DFT results

1. RhBi2(0001) surface (P31m), slab: large: BEEF-vdW, on RPBE's structures E_ads of OH (BEEF-vdW) 0.39 eV, E_ads of OOH (BEEF-vdW) 3.46 eV, BEEF-vdW adsorption energy difference (OH minus OOH) -3.07 eV
2. PdIrO4(1 0 -1) surface (P2/m), slab: large: BEEF-vdW, on RPBE's structures E_ads of OH (BEEF-vdW) 0.95 eV
3. Pt13Te15(0001) surface (R3m), slab: large: BEEF-vdW, on RPBE's structures E_ads of OH (BEEF-vdW) 0.81 eV, E_ads of OOH (BEEF-vdW) 3.96 eV, BEEF-vdW adsorption energy difference (OH minus OOH) -3.15 eV
4. Pt4Ag3Au5(0 0 1) surface (Cm): BEEF-vdW, on RPBE's structures E_ads of OH (BEEF-vdW) 0.92 eV, E_ads of OOH (BEEF-vdW) 4.05 eV, BEEF-vdW adsorption energy difference (OH minus OOH) -3.13 eV
5. Ti17Ta3PtAu11C16(0 0 1) surface (Cm): BEEF-vdW, on RPBE's structures E_ads of OH (BEEF-vdW) 0.64 eV
6. Ti2AlB2(0 1 0) surface (Cmmm): BEEF-vdW, on RPBE's structures E_ads of OH (BEEF-vdW) -1.95 eV, energy of adsorption Ead of chlorine at the BEEF-vdW level -2.60 eV, BEEF-vdW adsorption energy difference E_ads(Cl) − E_ads(OH) -0.66 eV